compound	system	functional	binding energy per unit area between the two layers [J m-2]
PbBr2	atomically thin sheet, bilayer, parallel stacking, Br above subsurface Br	optB88-vdW	0.240
SnZnSe2	sheet, two layers, turned 180°, Se over Se	PBE+D3	0.200
Tl2O	atomically thin sheet, 2L, θ = 180°, Tl aligned over a deeper Tl atom	r²SCAN	0.129
LaLuGeI2	atomically thin sheet, two monolayers in the same orientation, iodine above iodine	PBE+D3(BJ)	0.169
SnSb2Te4	atomically thin sheet, 2L, θ = 180°, Te aligned over a deeper Te atom	rVV10	0.408
Bi2SeTe2	atomically thin sheet, parallel-stacked bilayer, Te on top of Bi	MACE-MPA-0+D3(BJ) (machine-learned potential)	0.413
SnZnTe2	atomically thin sheet, double layer, 180° relative rotation, Te facing a hollow of the other layer	r2SCAN+D3(BJ)	0.268
GaTe	atomically thin sheet, bilayer, 180° twist, Te on top of Ga	PBE+D3(BJ)	0.303